* Pt2B (space group P63/mmc): AM05 density of states within about 0.4 eV of the Fermi level 0.508 states/eV per atom
* La5In2As (space group I4/mcm), Sn substituting for As, 1 in 4: r2SCAN+SOC density of states within about 0.4 eV of the Fermi level 0.897 states/eV per atom
* monoclinic Sc3 Te8 Y1 (space group No. 5): optPBE-vdW density of states within about 0.4 eV of the Fermi level 0.375 states/eV per atom
* Rh3Al (space group I4/mmm), Ge substituting for Al, 1 in 8: HSE density of states within about 0.4 eV of the Fermi level 0.493 states/eV per atom
* hexagonal Fe1 N3 Sr3 (space group No. 176), neutral point defect V_N, 28-atom cell: HSE density of states within about 0.4 eV of the Fermi level 0.132 states/eV per atom, spin polarisation near the Fermi level -16.05 %, net spin moment of the cell 0.962 μB, largest spin moment on one atom 2.847 μB
* cubic Al12 W1 (space group No. 204), point defect Zr_Al, 1 in 24: GGA-PBEsol density of states within about 0.4 eV of the Fermi level 0.389 states/eV per atom
* CoPdAu2In (space group P3m1), Mg substituting for In, 1 in 6: HSE density of states within about 0.4 eV of the Fermi level 0.353 states/eV per atom, net spin moment of the cell 0.015 μB, largest spin moment on one atom 2.152 μB
* hexagonal Al3 Cu1 La2 (space group No. 194), neutral point defect Al_i, 36-atom cell: r²SCAN density of states within about 0.4 eV of the Fermi level 0.492 states/eV per atom
* rhombohedral ordered ScTe0.5Se0.5 (space group No. 160): LDA density of states within about 0.4 eV of the Fermi level 0.479 states/eV per atom
* rhombohedral Ga4 Mn1 (space group No. 166), point defect Cu_Mn, 1 in 6: BEEF-vdW density of states within about 0.4 eV of the Fermi level 0.429 states/eV per atom, spin polarisation near the Fermi level 10.33 %, net spin moment of the cell 3.154 μB, largest spin moment on one atom 1.381 μB
* Ca2Rh4NiB4 (space group Fmmm), Au substituting for Rh (site 1 of 2), 1 in 12: LDA density of states within about 0.4 eV of the Fermi level 0.224 states/eV per atom
* AuAg2Sn (space group I-4m2), Cu substituting for Au, 1 in 8: r²SCAN density of states within about 0.4 eV of the Fermi level 0.245 states/eV per atom
* orthorhombic Au1 Si1 Y1 (space group No. 62): BEEF-vdW density of states within about 0.4 eV of the Fermi level 0.395 states/eV per atom
* tetragonal Ba1 Ga1 Zn3 (space group No. 107), neutral point defect Zn_i, 25-atom cell: HSE12s density of states within about 0.4 eV of the Fermi level 0.369 states/eV per atom
* tetragonal Au3 Ga4 Pd1 Y2 (space group No. 115), neutral point defect V_Au (4-fold site), 30-atom cell: r2SCAN+SOC density of states within about 0.4 eV of the Fermi level 0.413 states/eV per atom
* monoclinic Mo7 Nb2 Ta1 W1 (space group No. 8): r2SCAN+rVV10 density of states within about 0.4 eV of the Fermi level 0.490 states/eV per atom
* hexagonal Al5 Ba3 (space group No. 194): HSE03 density of states within about 0.4 eV of the Fermi level 0.394 states/eV per atom
* cubic Nb4 O12 Sr3 (space group No. 204), point defect Hf_Nb, 1 in 8: vdW-DF2 density of states within about 0.4 eV of the Fermi level 0.197 states/eV per atom
* monoclinic Au2 Cu8 Si1 (space group No. 12): r²SCAN density of states within about 0.4 eV of the Fermi level 0.294 states/eV per atom
* Y3CTe (space group Cmcm), Hf substituting for Y (14-fold site), 1 in 18: v2-sregTM density of states within about 0.4 eV of the Fermi level 0.701 states/eV per atom
* Ba4Ru3O10 (space group Cmce), Fe substituting for Ru (site 1 of 2), 1 in 6: GGA-PBEsol density of states within about 0.4 eV of the Fermi level 0.524 states/eV per atom, spin polarisation near the Fermi level -6.98 %, largest spin moment on one atom 1.148 μB
* tetragonal Bi1 Sc4 Se3 (space group No. 139): GGA-PBEsol density of states within about 0.4 eV of the Fermi level 0.561 states/eV per atom
* Li2NiCu9 (space group P-3m1): r²SCAN density of states within about 0.4 eV of the Fermi level 0.350 states/eV per atom, energy of mixing from LiCu3 and NiCu3 in the Pm-3m structure -12.23 meV/atom
* orthorhombic ordered Ta0.5Nb0.5W7 (space group No. 65), neutral point defect Ta_W (site 2 of 6), 32-atom cell: GGA-PBEsol density of states within about 0.4 eV of the Fermi level 0.408 states/eV per atom
* A15 Mo3Ge (space group No. 223), point defect Ni_Ge, 25% Ni: HSE12 density of states within about 0.4 eV of the Fermi level 0.388 states/eV per atom
* cubic Cu1 Mg1 Ni1 Sc1 (space group No. 216), neutral point defect V_Cu, 32-atom cell: HSE density of states within about 0.4 eV of the Fermi level 0.534 states/eV per atom
* rhombohedral Al6 Ge2 Rh6 Si1 (space group No. 148): HSE density of states within about 0.4 eV of the Fermi level 0.320 states/eV per atom, energy of mixing from Rh2Al2Si and Rh2Al2Ge in the P-3m1 structure 0.771 meV/atom
* Ca2ZnNAs (space group P4/mmm), Sb substituting for As, 1 in 6: WC density of states within about 0.4 eV of the Fermi level 0.111 states/eV per atom
* orthorhombic Ba2 Pt1 Si1 (space group No. 38): HSE density of states within about 0.4 eV of the Fermi level 0.453 states/eV per atom
* orthorhombic Bi5 In1 La2 (space group No. 65), point defect Ag_In, 1 in 4: GGA-PBEsol density of states within about 0.4 eV of the Fermi level 0.601 states/eV per atom
* tetragonal Ir9 Ni1 Ti2 (space group No. 123): HSE density of states within about 0.4 eV of the Fermi level 0.643 states/eV per atom
* monoclinic C8 Hf1 Ta3 V4 (space group No. 6): GGA-PBEsol density of states within about 0.4 eV of the Fermi level 0.418 states/eV per atom